Calculated properties

Crystal  System  Functional  Remark  E_TS − E_IS, with the reactants adsorbed separately as the initial state [eV]
reaction RuCp2* + H* → Ru(Cp)* + CpH* on Ru(10-15) precovered with 11.8 H per nm²  1.69 nm² cell  rev-vdW-DF2  this method missed its lab check on clean surfaces' barriers; an adsorbate's ring lies on the surface, and has nearly left its metal; the barrier may be far too high, as the path may not begin at the reactant's lowest pose; the barrier may be too low, as DFT didn't follow the whole path; DFT didn't follow the whole path  1.70